Simulation summary

compound	space group	theory	remark	result
YFeScCrN4	Imma	DFT-r2SCAN	-	atomic volume 11.0 Å³/atom
monoclinic CuCoAuSe3	C2/m	r2SCAN+rVV10	-	atomic volume 20.0 Å³/atom
orthorhombic BaCdSnTe4	Ama2	G0W0@r2SCAN (with r2SCAN's spin-orbit coupling added)	-	calculated smallest direct gap from G0W0 with spin-orbit coupling 1.78 eV; calculated energy of the minimum direct gap above Eg in G₀W₀ with SO coupling 0.24 eV
LaCu5Si	P21/m	DFT-r2SCAN	-	formation energy per atom -0.27 eV atom⁻¹
triclinic Cu2HfO4	P-1	DFT-r2SCAN	-	calculated density 8.05 g/cm^3; energy above the convex hull of competing phases 69 meV per atom; E_coh 5.65 eV atom⁻¹
MnOs2O6	P42/mnm	r2SCAN+U	-	largest atom-resolved magnetic moment 3.90 μB; saturation magnetization 0.00 T; unsigned degree of spin polarisation at EF 0.00 %; energy of the lowest non-ferromagnetic order relative to the ferromagnetic state -13 meV per magnetic atom
(041) orthorhombic CeMnFeB6 surface	Pbam	DFT-r2SCAN	-	WF 3.70 eV
orthorhombic InAl3O6	Pca21	DFT-r2SCAN	-	net magnetic moment μ 0.00 μB per atom
monoclinic Ca6As2S3	C2/m	r2SCAN+rVV10	-	atomic volume 27.1 Å³/atom
SrGa2O3S	R-3	r2SCANh	-	calculated VBM–CBM gap 4.26 eV
cubic Zr2SiN4	Fd-3m	DFT-r2SCAN	-	G 142 GPa; Young's modulus 355 GPa
orthorhombic ZnWO3	Fddd	r2SCAN+U	-	atomic volume 11.7 Å³/atom
CaCoCrVSe6	P2/c	DFT-r2SCAN	-	formation energy per atom -0.98 eV atom⁻¹
monoclinic CsTl3In4Se6	C2/m	HSE06+D3	-	formation energy per atom -0.65 eV atom⁻¹
trigonal Na2NbSe3	P-31m	r2SCAN+rVV10	the magnetic order is undecided	largest atom-resolved magnetic moment 0.71 μB; saturation magnetization 0.09 T; unsigned degree of spin polarisation at EF 100 %; energy of the lowest non-ferromagnetic order relative to the ferromagnetic state 3 meV per magnetic atom
monoclinic TaNbO4	P21	DFT-r2SCAN	-	atomic volume 11.7 Å³/atom